Computed values

r²SCAN+rVV10 run on isolated slab with 8 metal-atom layers built from bulk ferroelectric Pca21 ZrO₂ in the (011) orientation, polar axis c, at +3% biaxial strain, with 1 × (OH⁻ added on the positive face and H⁺ added on the negative face) per 40 Å² cell (remark: not checked against measurements) finished: mean Bader charge of the cations in cation layer 1 from the face the polarization points toward = 2.63 e, mean Bader charge of the cations in cation layer 2 from the face the polarization points toward = 2.66 e, mean Bader charge of the cations in cation layer 3 from the face the polarization points toward = 2.67 e, mean Bader charge of the cations in cation layer 4 from the face the polarization points toward = 2.67 e, mean Bader charge of the cations in cation layer 5 from the face the polarization points toward = 2.68 e, mean Bader charge of the cations in cation layer 6 from the face the polarization points toward = 2.67 e